Simulation summary

a rearranged form of amorphous Si3N4 with NH2 and NH, after replacing 0.9 NH2 per nm² by F, 1.16 nm² cell | HSE06//r2SCAN+rVV10 (remark: one patch of a glass that a learned potential made) | vacuum level shift relative to the unmodified surface, referenced to the electrostatic potential deep in the slab: 0.08 eV